Calculated properties

## W(110)-(2×1) with 0.5 ML of O in threefold hollow sites, surface W atom (bonded to O and 10 W, and to S of the adsorbate; 1.1 Å below the adsorbate-free surface's top heavy atom) beside the adsorbed product of the step H2S → SH* + H* (H2S dissociates at a bond to H), adsorbate coverage of 0.88 per nm²
r²SCAN+rVV10 results
remark: the product may have lower forms
d_W-O: 2.12 Å
length of the shortest tungsten–tungsten bond: 2.64 Å
maximum bond distance r_max(W–W): 3.22 Å
substrate–adsorbate bond distance d(W–S): 2.48 Å